Computed values

## SiC [F-43m], (100) surface, 19.6 Å slab, cut between atomic planes 1.09 Å apart, with Si outermost on one side and C on the other, reconstructed in a cell of 4.35 × 4.35 Å, on the side cut with C outermost, for the outermost C atom
r2SCAN results
remark: may depend on the slab's thickness
partial charge from Bader analysis: -0.76 e
nearest-neighbour C-C distance: 1.228 Å

## (10-10) Cd surface [P6_3/mmc], 15.4 Å thick slab, cleaved between atomic planes separated by 1.71 Å, reconstructed in a 2.96 Å × 11.61 Å surface cell, topmost Cd atom
r2SCAN results
remark: may depend on the slab's thickness
partial charge from Bader analysis: 0.02 e
nearest-neighbour Cd-Cd distance: 2.959 Å

## (0001) MoP surface [P-6m2], WC-type structure, 15.9 Å slab, cut between atomic planes 1.59 Å apart, with P outermost on one side and Mo on the other, reconstructed in a cell of 6.47 × 6.47 Å at 60°, on the side cut with Mo outermost, for the Mo atom 1.70 Å below the outermost atom
r2SCAN results
partial charge from Bader analysis: 0.59 e
nearest Mo–P separation: 2.521 Å

## (110) ZrN surface [Fm-3m], slab thickness 16.2 Å, stepped cleavage surface, lateral cell dimensions 4.59 × 6.49 Å, Zr at depth 0.13 Å from the uppermost atom
r2SCAN results
remark: r2SCAN probably overstates the clean faces' magnetism
partial charge from Bader analysis: 1.98 e
nearest Zr–N separation: 2.076 Å
local magnetic moment: 0.01 μ_B

## (110) SrF2 surface [Fm-3m], C1 (fluorite) structure, 16.4 Å slab with a step-terminated cut, 4.09 × 11.58 Å in-plane cell, F site at 2.05 Å depth below the top atom
r2SCAN results
partial charge from Bader analysis: -0.85 e
nearest F–Sr separation: 2.378 Å

## (110) BaTiO3 surface [P4mm], tetragonal perovskite structure, 16.8 Å slab, a cut that shares one atomic plane's atoms between the two sides, with O outermost on both sides, reconstructed in a cell of 6.96 × 6.96 Å at 107°, for the Ti atom 0.94 Å below the outermost atom
r2SCAN results
remark: in r2SCAN the structure is unstable, or nearly so, even before it's strained; may depend on the slab's thickness
partial charge from Bader analysis: 2.18 e
nearest Ti–O separation: 1.76 Å

## (111) AlN surface [F-43m], N atom 0.82 Å beneath the outermost atom on one side of a stepped slab, thickness 20.2 Å, in-plane cell 6.18 Å × 6.18 Å, cell angle 60°
r2SCAN results
remark: may depend on the slab's thickness
partial charge from Bader analysis: -2.36 e
nearest N–Al separation: 1.852 Å

## (110) TaAl3 surface [I4/mmm], Al3Ti-type (D0₂₂) lattice, 16.3 Å stepped slab with a 5.42 × 8.50 Å in-plane cell, the Al atom lying 2.37 Å under the outermost atom
r2SCAN results
partial charge from Bader analysis: 0.27 e
nearest-neighbour Al-Al distance: 2.71 Å